DFT results

Q: What does DFT-PBEsol give for Ti2Se(001) (C2/m) (9.1 Å thick film)?
A: The surface energy is 0.73 J/m².

Task: estimate the DFT-HSE06 result for Au6Sn3Bi(010) (Cmc2_1) (10.8 Å thick film) (remark: doubtful: it includes the strain energy of another functional's geometry).
Answer: surface energy 0.48 J/m²

Task: estimate the HSE12s+SOC result for GaAl2P2Sb(010) (Cm) (8.0 Å thick film) (remark: doubtful: it includes the strain energy of another functional's geometry).
Answer: surface energy 0.75 J/m²

Task: estimate the DFT (LDA) result for Pd4NiIn5(110) (P4/mmm) (9.1 Å thick film) (remark: doubtful: it includes the strain energy of another functional's geometry).
Answer: surface energy 1.20 J/m²